DFT results

aqueous conversion of [TiO(OH)3]⁻ (tetrahedral, singlet) to [Ti(OH)5]⁻ (trigonal bipyramidal, singlet), water gained or lost referenced to the liquid
functional: r2SCAN-D4/SMD//B3LYP-D4 with no outer waters
remark: not checked against measurements
change in standard Gibbs free energy at 25 °C: 16.4 kJ mol⁻¹

reaction [HfF(OH)3(H2O)2] (distorted octahedral, S = 0) → [HfF(OH)3(H2O)] (trigonal bipyramidal, S = 0) in water, water gained or lost referenced to the liquid
functional: PBE0-D3(BJ)/SMD//B3LYP-D4 with no outer waters
remark: not checked against measurements
change in standard Gibbs free energy at 25 °C: 11.5 kJ mol⁻¹

aqueous conversion of [Ru(SO4)(H2O)5]⁺ (octahedral, doublet, ligand bound by 1 sulfuryl O) to [Ru(HSO4)(OH)(H2O)4]⁺ (octahedral, doublet, ligand bound by 1 sulfuryl O, protonated at sulfuryl O), balanced by liquid water; ligand, in any protonation state: sulfate
functional: r2SCAN-D4/SMD//B3LYP-D4 with no outer waters
remark: not checked against measurements
change in standard Gibbs free energy at 25 °C: 7.7 kJ mol⁻¹

the aqueous conversion of [Ce(H2PO4)(H2O)7]²⁺ (square antiprismatic, doublet, ligand bound by 1 phosphoryl O, protonated at phosphoryl O ×2) to [Ce(H2PO4)(H2O)8]²⁺ (capped square antiprismatic, doublet, ligand bound by 1 phosphoryl O, protonated at phosphoryl O ×2), balanced by liquid water; ligand, in any protonation state: phosphate
functional: ωB97M-V/SMD//B3LYP-D4 with no outer waters
remark: not checked against measurements
change in standard Gibbs free energy at 25 °C: 6.8 kJ mol⁻¹

aqueous conversion of [TeO2(OH)2]²⁻ (seesaw, singlet) to [TeO3]²⁻ (trigonal pyramidal, singlet), water gained or lost referenced to the liquid
functional: ωB97M-V/SMD//B3LYP-D4 with 12 explicit outer waters and a learned potential's vibrations
remark: not checked against measurements; unsure by about 10 kJ/mol
change in standard Gibbs free energy at 25 °C: 1.0 kJ mol⁻¹

aqueous conversion of [Co(CHO2)(H2O)5]⁺ (octahedral, quartet, ligand bound by 1 carboxyl O) to [Co(CHO2)(H2O)4]⁺ (octahedral, quartet, ligand bound by 2 carboxyl O), balanced by liquid water; ligand, in any protonation state: formate
functional: PBE0-D3(BJ)/SMD//B3LYP-D4 with no outer waters
remark: not checked against measurements
change in standard Gibbs free energy at 25 °C: 5.4 kJ mol⁻¹

aqueous conversion of [Al(C2H3O2)2(H2O)4]⁺ (octahedral, singlet, ligand bound by 2 carboxyl O) to [Al(C2H3O2)2(H2O)3]⁺ (octahedral, singlet, ligand bound by 3 carboxyl O), balanced by liquid water; ligand, in any protonation state: acetate
functional: ωB97M-V/SMD//B3LYP-D4 with no outer waters
remark: not checked against measurements
change in standard Gibbs free energy at 25 °C: 6.0 kJ mol⁻¹

aqueous conversion of [Pb(NH2OH)2(H2O)3]²⁺ (roughly square pyramidal, singlet, ligand bound by 1 O on N and 1 amine N, protonated at O on N and amine N) to [Pb(NH2OH)2(H2O)]²⁺ (trigonal pyramidal, singlet, ligand bound by 2 O on N, protonated at amine N ×2), balanced by liquid water; ligand, in any protonation state: hydroxylamine
functional: r2SCAN-D4/SMD//B3LYP-D4 with no outer waters
remark: not checked against measurements
change in standard Gibbs free energy at 25 °C: 4.9 kJ mol⁻¹

aqueous conversion of [Cd(C4H4O6)(H2O)5] (capped trigonal prismatic, singlet, ligand bound by 1 alcohol OH and 1 carboxyl O, protonated at alcohol O and coordinated alcohol O) to [Cd(C4H4O6)(H2O)4] (capped octahedral, singlet, ligand bound by 2 alcohol OH and 1 carboxyl O, protonated at coordinated alcohol O ×2), balanced by liquid water; ligand, in any protonation state: L-tartrate
functional: PBE0-D3(BJ)/SMD//B3LYP-D4 with no outer waters
remark: not checked against measurements
change in standard Gibbs free energy at 25 °C: -6.0 kJ mol⁻¹

aqueous conversion of [Ti(C5HF6O2)(OH)3(H2O)] (distorted octahedral, singlet, ligand bound by 2 carbonyl O) to [TiO(C5HF6O2)(OH)(H2O)] (square pyramidal, singlet, ligand bound by 2 carbonyl O), balanced by liquid water; ligand, in any protonation state: hexafluoroacetylacetonate
functional: LC-ωPBE-D3(BJ)/SMD//B3LYP-D4 with no outer waters
remark: not checked against measurements
change in standard Gibbs free energy at 25 °C: 9.4 kJ mol⁻¹

the aqueous conversion of [La(SO4)(H2O)7]⁺ (capped square antiprismatic, singlet, ligand bound by 2 sulfuryl O) to [La(SO4)(H2O)8]⁺ (capped square antiprismatic, singlet, ligand bound by 1 sulfuryl O), balanced by liquid water; ligand, in any protonation state: sulfate
functional: ωB97M-V/SMD//B3LYP-D4 with no outer waters
remark: not checked against measurements
change in standard Gibbs free energy at 25 °C: 17.1 kJ mol⁻¹

aqueous conversion of [WO(C6H4O2)(C6H5O2)(OH)] (octahedral, singlet, ligand bound by 3 phenolic O and 1 phenolic OH, protonated at coordinated phenolic O) to [WO(C6H4O2)(C6H5O2)(OH)(H2O)] (octahedral, singlet, ligand bound by 3 phenolic O, protonated at phenolic O), balanced by liquid water; ligand, in any protonation state: catecholate
functional: ωB97M-V/SMD//B3LYP-D4 with 12 explicit outer waters and a learned potential's vibrations
remark: not checked against measurements; unsure by about 10 kJ/mol
change in standard Gibbs free energy at 25 °C: 2.0 kJ mol⁻¹

aqueous conversion of [CeF4(OH)(H2O)]²⁻ (octahedral, doublet) to [CeF4(OH)]²⁻ (trigonal bipyramidal, doublet), water gained or lost referenced to the liquid
functional: PBE0-D3(BJ)/SMD//B3LYP-D4 with no outer waters
remark: not checked against measurements
change in standard Gibbs free energy at 25 °C: -9.6 kJ mol⁻¹

aqueous conversion of [Cu(C3H3NS)(H2O)5]²⁺ (octahedral, doublet, ligand bound by 1 ring N) to [Cu(C3H3NS)(H2O)3]²⁺ (square planar, doublet, ligand bound by 1 ring N), balanced by liquid water; ligand, in any protonation state: thiazole
functional: LC-ωPBE-D3(BJ)/SMD//B3LYP-D4 with no outer waters
remark: not checked against measurements
change in standard Gibbs free energy at 25 °C: 15.9 kJ mol⁻¹

the aqueous conversion of [Co(C6H5N3)(H2O)5]³⁺ (octahedral, singlet, ligand bound by 1 ring N, protonated at ring N) to [Co(C6H5N3)(H2O)5]³⁺ (octahedral, quintet, ligand bound by 1 ring N, protonated at ring N), ligand, in any protonation state: benzotriazole
functional: LC-ωPBE-D3(BJ)/SMD//B3LYP-D4 with no outer waters
remark: not checked against measurements
change in standard Gibbs free energy at 25 °C: 16.5 kJ mol⁻¹

the aqueous conversion of [VO(H2O)5]²⁺ (octahedral, doublet) to [VO(H2O)4]²⁺ (square pyramidal, doublet), balanced by liquid water
functional: LC-ωPBE-D3(BJ)/SMD//B3LYP-D4 with no outer waters
remark: not checked against measurements
change in standard Gibbs free energy at 25 °C: 22.7 kJ mol⁻¹

aqueous conversion of [Zr(C2H3O2)(OH)4(H2O)]⁻ (distorted octahedral, singlet, ligand bound by 1 carboxyl O) to [Zr(C2H3O2)(OH)4]⁻ (octahedral, singlet, ligand bound by 2 carboxyl O), balanced by liquid water; ligand, in any protonation state: acetate
functional: ωB97M-V/SMD//B3LYP-D4 with no outer waters
remark: not checked against measurements
change in standard Gibbs free energy at 25 °C: -0.1 kJ mol⁻¹

the aqueous conversion of [Ni(C2H4N4)(OH)(H2O)4]⁺ (octahedral, triplet, ligand bound by 1 ring N, protonated at ring N) to [Ni(C2H3N4)(H2O)5]⁺ (octahedral, triplet, ligand bound by 1 ring N), balanced by liquid water; ligand, in any protonation state: 3-amino-1,2,4-triazole
functional: ωB97M-V/SMD//B3LYP-D4 with no outer waters
remark: not checked against measurements
change in standard Gibbs free energy at 25 °C: -2.5 kJ mol⁻¹

aqueous conversion of [Co(CH2N5)(H2O)5]⁺ (octahedral, quartet, ligand bound by 1 ring N) to [Co(CH2N5)(H2O)4]⁺ (trigonal bipyramidal, quartet, ligand bound by 1 ring N), balanced by liquid water; ligand, in any protonation state: 5-aminotetrazolate
functional: r2SCAN-D4/SMD//B3LYP-D4 with no outer waters
remark: not checked against measurements
change in standard Gibbs free energy at 25 °C: 21.3 kJ mol⁻¹

aqueous conversion of [CdCl3(H2O)3]⁻ (distorted octahedral, singlet) to [CdCl3(H2O)2]⁻ (trigonal bipyramidal, singlet), water gained or lost referenced to the liquid
functional: r2SCAN-D4/SMD//B3LYP-D4 with no outer waters
remark: not checked against measurements
change in standard Gibbs free energy at 25 °C: -13.6 kJ mol⁻¹

aqueous conversion of [Cu(C4H4O6)(H2O)3] (octahedral, doublet, ligand bound by 1 alcohol OH and 2 carboxyl O, protonated at alcohol O and coordinated alcohol O) to [Cu(C4H4O6)(H2O)2] (square pyramidal, doublet, ligand bound by 1 alcohol OH and 2 carboxyl O, protonated at alcohol O and coordinated alcohol O), balanced by liquid water; ligand, in any protonation state: L-tartrate
functional: LC-ωPBE-D3(BJ)/SMD//B3LYP-D4 with no outer waters
remark: not checked against measurements
change in standard Gibbs free energy at 25 °C: -1.5 kJ mol⁻¹

aqueous conversion of [Cu(C6H15NO3)(H2O)]⁺ (roughly tetrahedral, singlet, ligand bound by 2 alcohol OH and 1 amine N, protonated at alcohol O and coordinated alcohol O ×2) to [Cu(C6H15NO3)(H2O)2]⁺ (tetrahedral, singlet, ligand bound by 1 alcohol OH and 1 amine N, protonated at alcohol O ×2 and coordinated alcohol O), balanced by liquid water; ligand, in any protonation state: triethanolamine
functional: LC-ωPBE-D3(BJ)/SMD//B3LYP-D4 with no outer waters
remark: not checked against measurements
change in standard Gibbs free energy at 25 °C: 28.1 kJ mol⁻¹

aqueous conversion of [Ti(C2H3O3)(OH)3(H2O)] (distorted octahedral, singlet, ligand bound by 1 alcohol OH and 1 carboxyl O, protonated at coordinated alcohol O) to [Ti(C2H2O3)(OH)2(H2O)] (trigonal bipyramidal, singlet, ligand bound by 1 alcohol O and 1 carboxyl O), balanced by liquid water; ligand, in any protonation state: glycolate
functional: ωB97M-V/SMD//B3LYP-D4 with no outer waters
remark: not checked against measurements
change in standard Gibbs free energy at 25 °C: 4.4 kJ mol⁻¹

the aqueous conversion of [Mg(OH)2(H2O)4] (distorted octahedral, singlet) to [Mg(OH)2(H2O)2] (tetrahedral, singlet), balanced by liquid water
functional: LC-ωPBE-D3(BJ)/SMD//B3LYP-D4 with no outer waters
remark: not checked against measurements
change in standard Gibbs free energy at 25 °C: -20.5 kJ mol⁻¹

aqueous conversion of [Hf(HPO4)(OH)4(H2O)]²⁻ (octahedral, singlet, ligand bound by 1 phosphoryl O, protonated at phosphoryl O) to [Hf(HPO4)(OH)4]²⁻ (octahedral, singlet, ligand bound by 2 phosphoryl O, protonated at phosphoryl O), balanced by liquid water; ligand, in any protonation state: phosphate
functional: LC-ωPBE-D3(BJ)/SMD//B3LYP-D4 with no outer waters
remark: not checked against measurements
change in standard Gibbs free energy at 25 °C: 4.2 kJ mol⁻¹

the aqueous conversion of [MoO2F2(H2O)2] (distorted octahedral, singlet) to [MoO2F2(H2O)] (trigonal bipyramidal, singlet), balanced by liquid water
functional: LC-ωPBE-D3(BJ)/SMD//B3LYP-D4 with no outer waters
remark: not checked against measurements
change in standard Gibbs free energy at 25 °C: 11.3 kJ mol⁻¹

the aqueous conversion of [Ru(OH)3(H2O)3]⁺ (octahedral, triplet) to [Ru(OH)3(H2O)2]⁺ (trigonal bipyramidal, singlet), balanced by liquid water
functional: PBE0-D3(BJ)/SMD//B3LYP-D4 with no outer waters
remark: not checked against measurements
change in standard Gibbs free energy at 25 °C: -8.5 kJ mol⁻¹

aqueous conversion of [Zr(HPO4)(OH)2(H2O)3] (pentagonal bipyramidal, singlet, ligand bound by 2 phosphoryl O, protonated at phosphoryl O) to [Zr(HPO4)(OH)2(H2O)3] (octahedral, singlet, ligand bound by 1 phosphoryl O, protonated at phosphoryl O), ligand, in any protonation state: phosphate
functional: r2SCAN-D4/SMD//B3LYP-D4 with no outer waters
remark: not checked against measurements
change in standard Gibbs free energy at 25 °C: 5.2 kJ mol⁻¹

aqueous conversion of [Cu(NO3)(H2O)5]⁺ (octahedral, doublet, ligand bound by 1 O) to [Cu(NO3)(H2O)4]⁺ (square pyramidal, doublet, ligand bound by 1 O), balanced by liquid water; ligand, in any protonation state: nitrate
functional: PBE0-D3(BJ)/SMD//B3LYP-D4 with no outer waters
remark: not checked against measurements
change in standard Gibbs free energy at 25 °C: 0.6 kJ mol⁻¹

the aqueous conversion of [GaF5]²⁻ (trigonal bipyramidal, singlet) to [GaF5(H2O)]²⁻ (octahedral, singlet), balanced by liquid water
functional: r2SCAN-D4/SMD//B3LYP-D4 with no outer waters
remark: not checked against measurements
change in standard Gibbs free energy at 25 °C: 7.8 kJ mol⁻¹

aqueous conversion of [NbOF(OH)3(H2O)]⁻ (distorted octahedral, singlet) to [NbO2F(OH)]⁻ (tetrahedral, singlet), water gained or lost referenced to the liquid
functional: ωB97M-V/SMD//B3LYP-D4 with no outer waters
remark: not checked against measurements
change in standard Gibbs free energy at 25 °C: 21.2 kJ mol⁻¹

aqueous conversion of [Cu(C2H3O2)(OH)(H2O)3] (square pyramidal, doublet, ligand bound by 1 carboxyl O) to [Cu(C2H3O2)(OH)(H2O)2] (square pyramidal, doublet, ligand bound by 2 carboxyl O), balanced by liquid water; ligand, in any protonation state: acetate
functional: PBE0-D3(BJ)/SMD//B3LYP-D4 with no outer waters
remark: not checked against measurements
change in standard Gibbs free energy at 25 °C: 2.6 kJ mol⁻¹